First-principles data

VAu$_2$N (vanadium gold nitride) (Imm2, orthorhombic) was studied in DFT-r2SCAN, where its formation enthalpy equals -0.56 eV atom⁻¹.

Within DFT-r2SCAN, a (121)-oriented surface of Zr$_4$Ru intermetallic (I4/m, tetragonal) is found to have a WF of 4.01 eV.

Within DFT-r2SCAN, Ti$_2$NbC$_2$ (titanium niobium carbide) (R$\bar{3}$m, rhombohedral) is found to have a cell volume per atom of 12.4 Å^3/atom.

Mn$_2$SeS (P$\bar{6}$m2, hexagonal) was studied in DFT-r2SCAN, where its cell volume per atom equals 18.4 Å^3/atom.